Computed values

HSE06 predicts that KCl5 in Cm, no. 8 has a calculated least direct gap of 3.63 eV.